DFT results

formula; space group; method; ε′(633 nm); imaginary permittivity ε″ at 633 nm
Li2TiIr2ZnGa2; P-4m2; r2SCAN; 11; 16
orthorhombic La6ScZn5; #65; r2SCAN; -7.4; 20
Ca2AlSi3; Imm2; r2SCAN; -0.19; 11
CaCuSn2; Cmcm; r2SCAN; 0.25; 20
V3Co; Pm-3n; r2SCAN; -12; 45
orthorhombic Pt3Sn2Bi; #63; r2SCAN; -12; 19
orthorhombic CoSn4; #43; r2SCAN; -3.8; 39
tetragonal ScRu2Sn; #123; r2SCAN; 9.9; 14